1. WGe2 [Pnma], holes: HSE06+SOC highest power factor over relaxation time (300 K) 2.0 ×10¹⁰ W/(m K² s), highest power factor over relaxation time (600 K) 6.3 ×10¹⁰ W/(m K² s), highest power factor over relaxation time (900 K) 9.7 ×10¹⁰ W/(m K² s)
2. wurtzite-derived Mg$_2$PN$_3$, n-type carriers: HSE06+SOC highest power factor over relaxation time (with a coefficient of at least 100 microvolt per K, 300 K) 2.6 ×10¹⁰ W/(m K² s), highest power factor over relaxation time (with a coefficient of at least 100 microvolt per K, 600 K) 37 ×10¹⁰ W/(m K² s)
3. Sn2O(CN2) [Pccn], holes: r2SCAN+SOC highest power factor over relaxation time (300 K) 3.4 ×10¹⁰ W/(m K² s), highest power factor over relaxation time (600 K) 9.2 ×10¹⁰ W/(m K² s), highest power factor over relaxation time (900 K) 16 ×10¹⁰ W/(m K² s)
4. H6 K2 O6 Pb1 [#148], n-type carriers: r2SCAN+SOC highest power factor over relaxation time (300 K) 2.9 ×10¹⁰ W/(m K² s), highest power factor over relaxation time (600 K) 7.9 ×10¹⁰ W/(m K² s), highest power factor over relaxation time (900 K) 14 ×10¹⁰ W/(m K² s)
5. tellurite (TeO$_2$), valence-band holes: r2SCAN+SOC highest power factor over relaxation time (300 K) 9.5 ×10¹⁰ W/(m K² s), highest power factor over relaxation time (600 K) 28 ×10¹⁰ W/(m K² s), highest power factor over relaxation time (900 K) 44 ×10¹⁰ W/(m K² s)
6. Cu1 S3 Tl1 Zr1 [#63], valence-band holes: r2SCAN+SOC (remark: The undoped crystal's own electrons and holes change the coefficient by 10 μV/K or more up to 10¹⁹ per cm³ at 900 K, and the second set's often at heavier doping and lower temperature too. Those values hang on the gap, and on giving electrons and holes the same relaxation time. r2SCAN usually makes a gap too narrow. HSE06 gives these bands a gap of 1.54 eV) highest power factor over relaxation time (300 K) 8.4 ×10¹⁰ W/(m K² s), highest power factor over relaxation time (600 K) 16 ×10¹⁰ W/(m K² s), highest power factor over relaxation time (900 K) 27 ×10¹⁰ W/(m K² s)
7. Cd1 Se4 Zn3 [#38], valence-band holes: r2SCAN+SOC highest power factor over relaxation time (with a coefficient of at least 100 microvolt per K, 300 K) 6.8 ×10¹⁰ W/(m K² s)
8. Mg6 O8 Sn1 [#225], n-type carriers: HSE06+SOC highest power factor over relaxation time (300 K) 2.5 ×10¹⁰ W/(m K² s), highest power factor over relaxation time (600 K) 6.9 ×10¹⁰ W/(m K² s), highest power factor over relaxation time (900 K) 12 ×10¹⁰ W/(m K² s)
9. Ca1 In2 O4 [#227], n-type carriers: HSE06+SOC highest power factor over relaxation time (300 K) 2.4 ×10¹⁰ W/(m K² s), highest power factor over relaxation time (600 K) 6.5 ×10¹⁰ W/(m K² s), highest power factor over relaxation time (900 K) 12 ×10¹⁰ W/(m K² s)
10. Ag1 B1 O2 [#15], valence-band holes: HSE06+SOC highest power factor over relaxation time (300 K) 11 ×10¹⁰ W/(m K² s), highest power factor over relaxation time (600 K) 29 ×10¹⁰ W/(m K² s), highest power factor over relaxation time (900 K) 41 ×10¹⁰ W/(m K² s)
11. YbPo [Fm-3m], electrons: HSE06+SOC highest power factor over relaxation time (300 K) 9.2 ×10¹⁰ W/(m K² s), highest power factor over relaxation time (600 K) 24 ×10¹⁰ W/(m K² s), highest power factor over relaxation time (900 K) 44 ×10¹⁰ W/(m K² s)
12. Er1 I1 Se1 [#59], n-type carriers: r2SCAN+SOC highest power factor over relaxation time (with a coefficient of at least 100 microvolt per K, 300 K) 18 ×10¹⁰ W/(m K² s)